rev-vdW-DF2 predicts that solid AlCe(OtBu)7 (molecular crystal, space group R3, 1 formula unit per primitive cell) has a density of 1.259 g/cc, a lattice constant a of 15.387 Å, a lattice constant c of 13.103 Å and a lowest zone-centre optical phonon wavenumber of 21 cm-1. DFT-PBEsol predicts that amorphous-phase Ni₄₈Al₁₂O₄₀ (melt-quenched, begun with parallel moments) (remark: its elements have begun to separate, so it may depend on the cell's size; a learned potential made the glass) has a density of 5.79 g/cc.